Computed values

Formula, Case, Theory, Remark, Result
a free-standing (110) film of 8 cation layers cut from monoclinic (P21/c) HfO2, with 3 HCl taken up on each face per 38 Å² cell, LDA on r2SCAN+rVV10 geometries, not checked against measurements, "γ_surf (mean of both faces, relative to the crystal and free HCl at 0 K) -0.48 J/m^2; total energy referenced to the bulk monoclinic (P21/c) crystal and isolated HCl molecules at T = 0 K -143.1 meV per cation; total-energy change on adsorption per HCl added to the pristine slab (negative if stabilizing) -1.736 eV"
freestanding (100)-oriented antipolar Pbca ZrO2 thin film with a thickness of 6 cation layers, "indexed on a 10.1 × 5.3 × 5.1 Å cell, with 1 × (O replaced by 2 F) on each face per 27 Å² cell", PBEsol on r2SCAN+rVV10 geometries, not checked against measurements, "γ_surf (mean of both faces, relative to the crystal and free HF and H2O at 0 K) 0.34 J/m^2; excess energy over the bulk monoclinic (P21/c) polymorph and free HF and H2O molecules at 0 K 135.8 meV per cation; E_rel of the parent crystal (reference: bulk monoclinic P21/c) 41.0 meV per cation; E_sub per substitution of 2 F for one O on the pristine slab, using HF and producing H2O (negative when energetically favoured) -2.314 eV; absolute difference in E_vac between the top and bottom surfaces 0.00 eV"